Cr5Pb (Cmmm)
functional: r2SCAN
formation enthalpy: 0.7 eV/atom

SnRh<sub>2</sub>Ba (R-3m)
functional: OFR2
remark: doubtful: it includes the strain energy of another functional's geometry
formation enthalpy: -0.4 eV/atom

InIr<sub>2</sub>U<sub>2</sub> (P4/mbm)
functional: r2SCAN
remark: doubtful
formation enthalpy: -0.6 eV/atom

AlGa<sub>4</sub>InSb<sub>6</sub> (Pmm2)
functional: HSE06
formation enthalpy: -0.2 eV/atom

CoFeY (Imma)
functional: SevenNet-l3i5 (machine-learned potential)
formation enthalpy: -0.2 eV/atom

Sc<sub>4</sub>SiGe<sub>3</sub> (Cm)
functional: r²SCAN+D3(BJ)+SOC
remark: doubtful: it includes the strain energy of another functional's geometry
formation enthalpy: -0.9 eV/atom

Au<sub>5</sub>Hf (Cmmm)
functional: vdW-DF-cx
remark: doubtful: it includes the strain energy of another functional's geometry
formation enthalpy: -0.3 eV/atom

ZnHg<sub>3</sub>S<sub>2</sub>Te<sub>2</sub> (P3m1)
functional: SevenNet-0 (machine-learned potential)
formation enthalpy: -0.2 eV/atom

Sn<sub>3</sub>TaTe<sub>8</sub> (P-3m1)
functional: r²SCAN+rVV10
remark: doubtful: it includes the strain energy of another functional's geometry
formation enthalpy: -0.2 eV/atom

Sn<sub>2</sub>CdMg<sub>3</sub>O<sub>6</sub> (P4mm)
functional: rev-vdW-DF2
formation enthalpy: -1.8 eV/atom

AuRbF<sub>6</sub> (R-3)
functional: rSCAN
remark: doubtful: it includes the strain energy of another functional's geometry
formation enthalpy: -1.7 eV/atom

Pb2HgSnS4 (R-3m)
functional: TM
remark: doubtful: it includes the strain energy of another functional's geometry
formation enthalpy: -0.4 eV/atom

CaYPTe (R3m)
functional: PBEsol
formation enthalpy: -1.6 eV/atom

Nb5CoRu5Pt (Imm2)
functional: OFR2
remark: doubtful: it includes the strain energy of another functional's geometry
formation enthalpy: -0.3 eV/atom

AlGa<sub>6</sub>AsSb<sub>6</sub> (R3m)
functional: PET-OMAD-S (machine-learned potential)
formation enthalpy: -0.1 eV/atom

HgCu<sub>2</sub>SiSeTe<sub>3</sub> (Cm)
functional: rev-vdW-DF2
remark: doubtful: it includes the strain energy of another functional's geometry
formation enthalpy: -0.1 eV/atom

Pt<sub>2</sub>CrW (Cmmm)
functional: rSCAN
remark: not the ground state
formation enthalpy: -0.2 eV/atom

Ga<sub>3</sub>ScC<sub>3</sub> (P6<sub>3</sub>/mmc)
functional: SCAN+rVV10
remark: doubtful: it includes the strain energy of another functional's geometry
formation enthalpy: 0.0 eV/atom

In<sub>4</sub>Au<sub>3</sub>CuLa<sub>2</sub> (P-4m2)
functional: LDA
remark: doubtful: it includes the strain energy of another functional's geometry
formation enthalpy: -0.5 eV/atom

Fe<sub>2</sub>TiScC (P4/mmm)
functional: PET-OMat-S (machine-learned potential)
formation enthalpy: -0.1 eV/atom

AlGa<sub>2</sub>As<sub>3</sub> (F222)
functional: PET-OMat-S (machine-learned potential)
formation enthalpy: 0.0 eV/atom

Ga<sub>3</sub>Au<sub>3</sub>S<sub>3</sub>Te<sub>2</sub>Se (Cm)
functional: PBEsol
formation enthalpy: -0.2 eV/atom

AlZn<sub>4</sub>Hf<sub>5</sub> (P4/mmm)
functional: r2SCAN
formation enthalpy: -0.2 eV/atom

Ge<sub>7</sub>S<sub>5</sub>Se<sub>2</sub> (C2/m)
functional: PBEsol
formation enthalpy: -0.3 eV/atom

C<sub>4</sub>H<sub>4</sub>I<sub>2</sub> (P-1)
functional: MS-PBEl
remark: doubtful: it includes the strain energy of another functional's geometry
formation enthalpy: 0.1 eV/atom

ZnAu<sub>2</sub>PdY<sub>4</sub> (R-3m)
functional: r²SCAN+rVV10
formation enthalpy: -0.8 eV/atom

SnMg<sub>2</sub>Se<sub>4</sub> (Cmc2<sub>1</sub>)
functional: rSCAN
remark: doubtful: it includes the strain energy of another functional's geometry
formation enthalpy: -0.9 eV/atom

Ag<sub>2</sub>SrS<sub>2</sub> (P-3m1)
functional: MS0
formation enthalpy: -0.9 eV/atom

Ga<sub>3</sub>Co<sub>4</sub>Ti (Pmmm)
functional: r2SCAN
remark: doubtful: a missing or small moment may come from starting with too little spin, or none
formation enthalpy: -0.3 eV/atom

BaKSb (P-62m)
functional: PET-OMat-S (machine-learned potential)
formation enthalpy: -0.7 eV/atom

Ga<sub>2</sub>AgPt<sub>4</sub>Fe (P4/mmm)
functional: MACE-MPA-0 (machine-learned potential)
remark: not the ground state
formation enthalpy: -0.4 eV/atom

Br2FHPb2 (P-4m2, no. 115)
functional: PET-MAD-S 1.6 (machine-learned potential)
remark: doubtful: it relaxed to a cell whose proportions differ from the given one's by over 8%
formation enthalpy: -1.1 eV/atom